lanthanum silver indium germanide (La3AgIn3Ge2) (P-62m, No. 189) | r²SCAN | resistivity times mean free path along worst axis 30.8 ×10⁻¹⁶ Ω m²
lanthanum rhodium zinc silicide (LaRhZnSi2) (I-4m2, No. 119) | r²SCAN | resistivity times mean free path along worst axis 18.8 ×10⁻¹⁶ Ω m²
CaHf4S8 (R-3m) | r²SCAN | resistivity times mean free path along worst axis 130 ×10⁻¹⁶ Ω m²
BiIrO4 (P21/c) | r²SCAN | resistivity times mean free path along worst axis 75.3 ×10⁻¹⁶ Ω m²
Y6BiP2Se3 (C2/m, No. 12) | r2SCAN+rVV10 | resistivity times mean free path along worst axis 48.0 ×10⁻¹⁶ Ω m²
Mg-Nb-Pd compound MgNbPd2 (P4/mmm, No. 123) | r²SCAN | resistivity times mean free path along worst axis 15.2 ×10⁻¹⁶ Ω m²
AgZn8Ga6 (R-3) | r²SCAN | resistivity times mean free path along worst axis 13.0 ×10⁻¹⁶ Ω m²
Fe-Cu compound Fe5Cu (Cmmm, No. 65) | r²SCAN | resistivity times mean free path along worst axis 10.6 ×10⁻¹⁶ Ω m² | spin polarisation of current 67 %
Fe5Pt4Au (P4/mmm) | r²SCAN | resistivity times mean free path along worst axis 14.4 ×10⁻¹⁶ Ω m² | spin polarisation of current 45 %
Au5Ge2Bi2 (C2/m, No. 12) | r²SCAN | resistivity times mean free path along worst axis 31.4 ×10⁻¹⁶ Ω m²
titanium germanide (Ti2Ge) (I4/mmm, No. 139) | r²SCAN | resistivity times mean free path along worst axis 25.2 ×10⁻¹⁶ Ω m²
YCoNiGa2 (I-4m2) | r²SCAN | resistivity times mean free path along worst axis 14.6 ×10⁻¹⁶ Ω m²
YScCo2Al (Imm2) | r²SCAN | resistivity times mean free path along worst axis 30.5 ×10⁻¹⁶ Ω m²
AcNiSn2 (Cmcm) | r²SCAN | resistivity times mean free path along worst axis 29.0 ×10⁻¹⁶ Ω m²
Dy-Tc compound DyTc2 (P63/mmc, No. 194) | r²SCAN | resistivity times mean free path along worst axis 13.9 ×10⁻¹⁶ Ω m²
Ca7SnGe2N2 (Cmmm) | r²SCAN | resistivity times mean free path along worst axis 541 ×10⁻¹⁶ Ω m²
HfVCr (Imma) | r²SCAN | resistivity times mean free path along worst axis 11.7 ×10⁻¹⁶ Ω m²
Y-Mg-Zn compound YMgZn17 (R3m, No. 160) | r²SCAN | resistivity times mean free path along worst axis 21.2 ×10⁻¹⁶ Ω m²
ordered Ba0.6Sr0.4 (R-3m, No. 166) | r²SCAN | resistivity times mean free path along worst axis 489 ×10⁻¹⁶ Ω m²
Mg2RhIn2 (Ibam) | r²SCAN | resistivity times mean free path along worst axis 19.5 ×10⁻¹⁶ Ω m²
Zr-Pb compound Zr5Pb3 (P63/mcm, No. 193) | r²SCAN | resistivity times mean free path along worst axis 38.4 ×10⁻¹⁶ Ω m²
TiMo2S4 (C2/m) | r²SCAN | resistivity times mean free path along worst axis 226 ×10⁻¹⁶ Ω m²
Zn-Ga-Al compound Zn2Ga5Al2 (P-1, No. 2) | r²SCAN | resistivity times mean free path along worst axis 9.99 ×10⁻¹⁶ Ω m²
Ca-Cu-Ga compound CaCu3Ga5 (Cmcm, No. 63) | r²SCAN | resistivity times mean free path along worst axis 21.2 ×10⁻¹⁶ Ω m²
Mg-Ni-Ga compound Mg2NiGa8 (P4/mmm, No. 123) | r²SCAN | resistivity times mean free path along worst axis 11.7 ×10⁻¹⁶ Ω m²
manganese germanide (Mn2Ge) (I4/mmm, No. 139) | r²SCAN | resistivity times mean free path along worst axis 34.0 ×10⁻¹⁶ Ω m² | spin polarisation of current -30 %
Zr-Pd-Zn compound Zr2PdZn2 (C2/m, No. 12) | r²SCAN | resistivity times mean free path along worst axis 20.2 ×10⁻¹⁶ Ω m²
Ba-Pd-Ga compound Ba2PdGa10 (I4/mmm, No. 139) | r²SCAN | resistivity times mean free path along worst axis 44.3 ×10⁻¹⁶ Ω m²
aluminum tin sulfide (AlSnS2) (R-3m, No. 166) | r²SCAN | resistivity times mean free path along worst axis 53.2 ×10⁻¹⁶ Ω m²
Y2MgAg4Al3 (P-4m2) | r²SCAN | resistivity times mean free path along worst axis 15.7 ×10⁻¹⁶ Ω m²
hafnium niobium aluminum carbide (Hf4Nb2Al3C3) (C2/c, No. 15) | r²SCAN | resistivity times mean free path along worst axis 26.8 ×10⁻¹⁶ Ω m²
Ca-Ag compound Ca2Ag (Pnma, No. 62) | r²SCAN | resistivity times mean free path along worst axis 20.7 ×10⁻¹⁶ Ω m²